DFT results

At the DFT-r2SCAN level, Sb in place of Si at the coincident-lattice interface between the Si-terminated (111) face of NiSi2 and the N-terminated (111) face of TiN (1 solute per 0.88 nm², 7:12 surface unit cell match, twist angle 10.9°, TiN strain -2.8% and -2.8%) (remark: not checked against measurements; an idealized interface, with no sites tried inside the TiN) shows an E_seg at the most stable segregation site, relative to a substitutional site in bulk NiSi2 (negative if bound) of -1.36 eV.